Computed values

1. P1 Ti1 [P-6m2, hexagonal]: PBEsol ΔEf -1.07 eV per atom [experiment: P1 Ti1 (hexagonal, P63/mmc): formation enthalpy -283 kJ/mol (298 K)]
2. Bi1 Na1 O6 Ti2 [R3, rhombohedral]: PBEsol (remark: without LO-TO splitting) highest-frequency Γ mode without LO–TO splitting 798 cm⁻¹